DFT results

According to r2SCAN on HSE06 geometries, an O monovacancy neighboring a substitutional Si impurity at the Al site in θ-Al₂O₃ (charge 0, spin 1/2, on the Al site with 4 O at a mean 1.77 Å and the O site with 3 Al at a mean 1.79 Å, about C1 symmetry, nucleus: O with 1 Si at 1.70 Å and 2 Al at 1.88 to 1.94 Å, 4.27 Å from the atom with the most spin) (remark: in a test radical the isotropic part was over 25% off the all-electron value) has an isotropic part of the ¹⁷O hyperfine tensor of -47.5 MHz and a ¹⁷O dipolar hyperfine coupling T (A∥ = a_iso + 2T) of -5.05 MHz.

At the DD-PBE0 on HSE06 geometries level, a substitutional Y impurity at the Hf site neighboring a substitutional Sn impurity at the Hf site in m-HfO₂ (charge 0, spin 1/2, about C1 symmetry, nucleus: O with 3 Hf at 2.05 to 2.13 Å, 2.74 Å from the atom with the most spin) shows an isotropic part of the ¹⁷O hyperfine tensor of -2.97 MHz, a ¹⁷O dipolar hyperfine coupling T (A∥ = a_iso + 2T) of -4.15 MHz and a spin-up minus spin-down electron count in the atom's Voronoi cell of 0.022 electrons.